First-principles data

Q: What does r2SCAN+rVV10 give for InMe3 adsorbed on hydroxylated α-Al2O3(0001), with 15.3 bridging OH per nm² (molecular adsorption, coverage 0.73 nm⁻²)?
A: The shortest In-O bond length between adsorbate and surface is 2.33 Å and the largest change in indium-carbon bond length on adsorption is 0.032 Å.

Task: estimate the r2SCAN+rVV10 result for (3-dimethylaminopropyl)dimethylindium adsorbed on bare amorphous InGaZnO4 (molecular adsorption, coverage 0.86 nm⁻²) (remark: partly dissociated, with a bond stretched by over 18%; one small patch, and a learned potential made the glass; at best metastable, as a reacted form is lower in r2SCAN+rVV10).
Answer: shortest In-O bond length between adsorbate and surface 2.09 Å, shortest C-Ga bond length between adsorbate and surface 2.00 Å, largest change in indium-carbon bond length on adsorption 1.568 Å, largest change in indium-nitrogen bond length on adsorption -0.068 Å and largest change in carbon-nitrogen bond length on adsorption 0.012 Å

Task: estimate the r2SCAN+rVV10 result for In(NMe2)3 adsorbed on hydroxylated β-Ga2O3(010), with 5.8 terminal OH and 5.8 bridging OH per nm² (molecular adsorption, coverage 0.73 nm⁻²) (remark: at best metastable, as a reacted form is lower in r2SCAN+rVV10; a bond of the surface opens).
Answer: shortest In-O bond length between adsorbate and surface 2.17 Å, shortest N-Ga bond length between adsorbate and surface 2.05 Å, largest change in indium-nitrogen bond length on adsorption 0.261 Å, largest change in carbon-nitrogen bond length on adsorption 0.046 Å and largest change in carbon-hydrogen bond length on adsorption -0.011 Å

Task: estimate the r2SCAN+rVV10 result for InMe3 adsorbed on GaN(0001), with OH on three in four of the top Ga atoms and H2O on the rest (molecular adsorption, coverage 0.95 nm⁻²) (remark: the slab has an unscreened polarization field; the surface is metastable, as it has a lower form; a bond of the surface opens).
Answer: shortest In-O bond length between adsorbate and surface 2.38 Å and largest change in indium-carbon bond length on adsorption 0.023 Å

Task: estimate the r2SCAN+rVV10 result for InMe3 adsorbed on Si0.5Ge0.5(100), with OH on each dimer's Si and H on its Ge, on alternate sides of the row (molecular adsorption, coverage 0.82 nm⁻²) (remark: one random arrangement of the alloy; at best metastable, as a reacted form is lower in r2SCAN+rVV10).
Answer: shortest In-O bond length between adsorbate and surface 2.37 Å and largest change in indium-carbon bond length on adsorption 0.022 Å